{"formula": "YSc3Ni4", "sg": "R-3m", "case": "(10-10) surface, 3.8 Å film", "xc": "r2SCAN", "near-Fermi-level density of states (DOS, window half-width ≈ 0.2 eV) [states/eV per atom]": 0.759}
{"formula": "(110)-oriented Mg₅PdCu₄ surface", "sg": "P4/mmm", "case": "film 4.4 angstroms in thickness", "xc": "PBEsol", "near-Fermi-level density of states (DOS, window half-width ≈ 0.2 eV) [states/eV per atom]": 0.482}
{"formula": "PdNiSn", "case": "(010) film, approximately 9 Å thick, indexed in the ordered unit cell, with Cu on the outermost Pd sites", "xc": "PBEsol", "near-Fermi-level density of states (DOS, window half-width ≈ 0.2 eV) [states/eV per atom]": 0.479}
{"formula": "(100)-oriented La₂Rh₂Pd surface", "sg": "Immm", "case": "film 4.6 angstroms in thickness", "xc": "r2SCAN", "near-Fermi-level density of states (DOS, window half-width ≈ 0.2 eV) [states/eV per atom]": 0.501}
{"formula": "Mn3Ga2Al", "sg": "Cmmm", "xc": "LDA", "near-Fermi-level density of states (DOS, window half-width ≈ 0.2 eV) [states/eV per atom]": 0.543, "spin polarisation near the Fermi level [%]": -32.21, "largest local magnetic moment (spin contribution) [μB]": 2.555}
{"formula": "(110)-oriented Ta₈Ni surface", "sg": "I4/mmm", "case": "film 6.7 angstroms in thickness", "xc": "r2SCAN", "near-Fermi-level density of states (DOS, window half-width ≈ 0.2 eV) [states/eV per atom]": 1.238}
{"formula": "(101̄1)-oriented 4H-Ag surface", "sg": "P6₃/mmc", "case": "film 11.4 angstroms in thickness", "xc": "PBEsol", "near-Fermi-level density of states (DOS, window half-width ≈ 0.2 eV) [states/eV per atom]": 0.300}
{"formula": "(110)-oriented Fr₃Bi surface", "sg": "Fm3̄m", "case": "film 9.9 angstroms in thickness", "xc": "BEEF-vdW", "remark": "doubtful", "near-Fermi-level density of states (DOS, window half-width ≈ 0.2 eV) [states/eV per atom]": 0.853}
{"formula": "Y₄ScSb₅", "case": "(100) film, ~14 Å slab cut parallel to {310} of the cubic parent structure, with La occupying the outermost Y sites", "xc": "HSE06", "near-Fermi-level density of states (DOS, window half-width ≈ 0.2 eV) [states/eV per atom]": 0.101}
{"formula": "(101)-oriented Sr₃Mg₂ surface", "sg": "P4/mmm", "case": "film 12.3 angstroms in thickness", "xc": "HISS", "remark": "doubtful", "near-Fermi-level density of states (DOS, window half-width ≈ 0.2 eV) [states/eV per atom]": 0.776}
{"formula": "(010)-oriented Sc₂Pt₂Ga₃Al surface", "sg": "Cm", "case": "film 4.2 angstroms in thickness", "xc": "optB88-vdW", "near-Fermi-level density of states (DOS, window half-width ≈ 0.2 eV) [states/eV per atom]": 0.787}
{"formula": "Nb3S4", "sg": "P-3m1", "xc": "r²SCAN+D3(BJ)", "near-Fermi-level density of states (DOS, window half-width ≈ 0.2 eV) [states/eV per atom]": 0.308}
{"formula": "Fe2Ge", "case": "(10-10) film, about 11 Å thick, with Pt for the outermost Fe", "xc": "r2SCAN", "near-Fermi-level density of states (DOS, window half-width ≈ 0.2 eV) [states/eV per atom]": 0.576, "spin polarisation near the Fermi level [%]": -46.51, "largest local magnetic moment (spin contribution) [μB]": 2.896}
{"formula": "(100)-oriented ZrRhCuSi₂ surface", "sg": "I4̄m2", "case": "film 5.6 angstroms in thickness", "xc": "PBEsol", "near-Fermi-level density of states (DOS, window half-width ≈ 0.2 eV) [states/eV per atom]": 0.928}
{"formula": "(100)-oriented Ba₃LaO₄ surface", "sg": "I4/mmm", "case": "film 5.4 angstroms in thickness", "xc": "r²SCAN+D4", "near-Fermi-level density of states (DOS, window half-width ≈ 0.2 eV) [states/eV per atom]": 0.404}
{"formula": "W₃Al₈", "case": "(100) film, ~13 Å thick ({320} of the parent tetragonal lattice), outermost Al replaced by Cu", "xc": "PBEsol", "near-Fermi-level density of states (DOS, window half-width ≈ 0.2 eV) [states/eV per atom]": 0.284}
{"formula": "(010)-oriented Rh₂CuAl₈ surface", "sg": "C2/m", "case": "film 20.4 angstroms in thickness", "xc": "HISS", "near-Fermi-level density of states (DOS, window half-width ≈ 0.2 eV) [states/eV per atom]": 0.266}
{"formula": "(100)-oriented SrAg₃Ga₂ surface", "sg": "C2/m", "case": "film 14.8 angstroms in thickness", "xc": "r²SCAN+SOC", "near-Fermi-level density of states (DOS, window half-width ≈ 0.2 eV) [states/eV per atom]": 0.387}
{"formula": "MoPt2", "sg": "Immm", "case": "(110) surface, 9.0 Å film", "xc": "r2SCAN", "near-Fermi-level density of states (DOS, window half-width ≈ 0.2 eV) [states/eV per atom]": 0.639}
{"formula": "(100)-oriented Mo₃CoNi₂Si₃ surface", "sg": "Imm2", "case": "film 3.7 angstroms in thickness", "xc": "HSE12", "near-Fermi-level density of states (DOS, window half-width ≈ 0.2 eV) [states/eV per atom]": 0.256}
{"formula": "Be₂Hf", "sg": "P6/mmm", "xc": "MS0", "near-Fermi-level density of states (DOS, window half-width ≈ 0.2 eV) [states/eV per atom]": 0.520, "average electron speed at the Fermi level [10⁵ m/s]": 5.024}
{"formula": "(001)-oriented ThPo₂Br₂ surface", "sg": "C2/m", "case": "film 20.2 angstroms in thickness", "xc": "PBEsol", "near-Fermi-level density of states (DOS, window half-width ≈ 0.2 eV) [states/eV per atom]": 0.213}
{"formula": "(110)-oriented CaAuZn₃ surface", "sg": "Cmcm", "case": "film 5.1 angstroms in thickness", "xc": "PBEsol", "remark": "doubtful", "near-Fermi-level density of states (DOS, window half-width ≈ 0.2 eV) [states/eV per atom]": 0.460}
{"formula": "YbPb3", "sg": "Pm-3m", "case": "(111) surface, 8.3 Å film", "xc": "HSE06", "remark": "doubtful", "near-Fermi-level density of states (DOS, window half-width ≈ 0.2 eV) [states/eV per atom]": 0.587}
{"formula": "HfNb6Mo2", "sg": "C2/m", "case": "(100) surface, 9.8 Å film", "xc": "HISS", "near-Fermi-level density of states (DOS, window half-width ≈ 0.2 eV) [states/eV per atom]": 0.867}
{"formula": "NiAu3", "sg": "P4/mmm", "xc": "r2SCAN", "near-Fermi-level density of states (DOS, window half-width ≈ 0.2 eV) [states/eV per atom]": 0.512, "average electron speed at the Fermi level [10⁵ m/s]": 5.638}
{"formula": "(001)-oriented YAu₄ surface", "sg": "C2/m", "case": "film 9.4 angstroms in thickness", "xc": "LDA", "near-Fermi-level density of states (DOS, window half-width ≈ 0.2 eV) [states/eV per atom]": 0.344}
{"formula": "(112̄0)-oriented Sc₄C₂SbTe surface", "sg": "P6̄m2", "case": "film 3.4 angstroms in thickness", "xc": "r2SCAN", "remark": "doubtful", "near-Fermi-level density of states (DOS, window half-width ≈ 0.2 eV) [states/eV per atom]": 0.082}
{"formula": "Ta₂WCu", "case": "(110) film, thickness ≈ 9 Å", "xc": "PBEsol", "near-Fermi-level density of states (DOS, window half-width ≈ 0.2 eV) [states/eV per atom]": 0.829}
{"formula": "(110)-oriented CaMgAuIn surface", "sg": "Cmc2₁", "case": "film 8.2 angstroms in thickness", "xc": "LDA", "remark": "doubtful", "near-Fermi-level density of states (DOS, window half-width ≈ 0.2 eV) [states/eV per atom]": 0.559}
{"formula": "Ir2Ni8Zn", "sg": "C2/m", "case": "(001) surface, 10.9 Å film", "xc": "PBEsol", "near-Fermi-level density of states (DOS, window half-width ≈ 0.2 eV) [states/eV per atom]": 1.412, "spin polarisation near the Fermi level [%]": -28.17, "largest local magnetic moment (spin contribution) [μB]": 0.868}
{"formula": "Zr₃ZnN", "sg": "Cmcm", "xc": "PBEsol", "near-Fermi-level density of states (DOS, window half-width ≈ 0.2 eV) [states/eV per atom]": 0.647}